[transition-state theory on r2SCAN+rVV10] aminated m-HfO2(001) slab carrying bridge-bonded NH2 (3.8 nm⁻²) and bridge-bonded OH (3.8 nm⁻²), reaction Ru(EtCp)2 → Ru(EtCp)* + EtCp* (Ru(EtCp)2 = bis(ethylcyclopentadienyl)ruthenium), 1.06 nm² surface unit cell, gas-phase pressure of 10 Pa (remark: this method missed its lab check on sticking probabilities; a lower path may exist; crowded by its periodic images; the product can fall back, so it assumes a further step that takes 1 s; the slab has a lower form; with estimated vibrations): log10 of the net rate per site in s⁻¹ at 150 °C, ignoring competing reactions = -36.5, log10 of the net rate per site in s⁻¹ at 250 °C, ignoring competing reactions = -32.2, log10 of the net rate per site in s⁻¹ at 350 °C, ignoring competing reactions = -29.2, log10 of the net rate per site in s⁻¹ at 450 °C, ignoring competing reactions = -27.1